First-principles data

When MeSH adsorbed on amorphous SiO2 with 4.1 F per nm² (non-dissociative adsorption, θ = 0.69 nm⁻²) is calculated with r2SCAN+rVV10 (remark: not checked against measurements; one small patch, and a learned potential made the glass; the surface is metastable, as it has a lower form), the binding energy to the surface (negative if bound) is -0.37 eV.
When the SiH2Br2 adsorbate on a Si/Ti-terminated (131) slab of C54-type TiSi2 (bulk axes a < b < c) is calculated with RPBE//rev-vdW-DF2 (remark: the same calculation in rev-vdW-DF2 missed its lab check; an adsorbate has partly split; some starts fell apart, so it may be short-lived), the ΔE_ads (negative for stable adsorption) is -0.79 eV and the ΔEf (vs. HBr(g), SiH4(g), H2(g)) is -2.18 eV.
We ran RPBE//rev-vdW-DF2 on CH3CH2I adsorbed on Ru(0001) (remark: the same calculation in rev-vdW-DF2 missed its lab check) and found that its ΔE_ads (negative for stable adsorption) is -0.44 eV and its ΔEf (vs. CH4(g), HI(g), H2(g)) is 1.02 eV.
We ran RPBE-D3//r2SCAN+rVV10 on Mo(NtBu)2(NMe2)2 adsorbed on Si(100)-(2×1), with one OH and one H on each dimer, and every OH on the same side of the row (non-dissociative adsorption, θ = 0.42 nm⁻²) (remark: not checked against measurements; at best metastable, as a reacted form is lower in r2SCAN+rVV10) and found that its binding energy to the surface (negative if bound) is -0.91 eV.
When AlMe2(OiPr) adsorbed on β-Si3N4(0001) with 6.0 OH and 6.0 NH per nm² (non-dissociative adsorption, θ = 0.67 nm⁻²) is calculated with r2SCAN+rVV10 (remark: not checked against measurements; counts from the monomer, though the vapour can be largely dimers; the surface is metastable, as it has a lower form), the binding energy to the surface (negative if bound) is -1.72 eV.
When MoCl5(ads) on surface-fluorinated α-phase Al2O3(0001) with 15.3 bridging F per 100 Å² (non-dissociative adsorption, θ = 0.73 nm⁻²) is calculated with ωB97M-V//r2SCAN+rVV10 (remark: not checked against measurements), the binding energy to the surface (negative if bound) is -0.50 eV.
We ran rev-vdW-DF2 on SiH3(NEt2) adsorbed on bare TiN(100) (coverage 0.86 per nm², intact) (remark: the same calculation in r2SCAN+rVV10 missed its lab check) and found that its binding energy to the surface (negative if bound) is -1.57 eV.
We ran vdW-DF2 on Ti(OMe)4 adsorbed on bare Cu(111) (coverage 1.14 per nm², intact) (remark: the same calculation in r2SCAN+rVV10 missed its lab check; counts from the monomer, though the vapour can be largely dimers) and found that its binding energy to the surface (negative if bound) is -0.62 eV.
When CH3* on Rh(111) is calculated with optB88-vdW//rev-vdW-DF2 (remark: the same calculation in rev-vdW-DF2 missed its lab check), the ΔE_ads (negative for stable adsorption) is -1.99 eV and the formation energy w.r.t. CH4(g) + H2(g) is 0.42 eV.
We ran rev-vdW-DF2//r2SCAN+rVV10 on Ta(NtBu)(NEt2)3 adsorbed on amorphous HfO2 with 6.7 OH per nm² (coverage 0.42 per nm², intact) (remark: not checked against measurements; one small patch, and a learned potential made the glass; at best metastable, as a reacted form is lower in r2SCAN+rVV10) and found that its binding energy to the surface (negative if bound) is -1.20 eV.
We ran r2SCAN+rVV10 on SiH2(NMe2)2 adsorbed on hydroxylated anatase TiO2(001), with 4.7 terminal OH per nm² (non-dissociative adsorption, θ = 0.78 nm⁻²) (remark: not checked against measurements; the real surface's reconstruction is left out) and found that its binding energy to the surface (negative if bound) is -1.50 eV.
We ran vdW-DF2 on W(110) with adsorbed HI and no other surface species or termination layer (non-dissociative adsorption, θ = 0.88 nm⁻²) (remark: the same calculation in r2SCAN+rVV10 missed its lab check; at best metastable, as a reacted form is lower in r2SCAN+rVV10) and found that its binding energy to the surface (negative if bound) is -0.30 eV.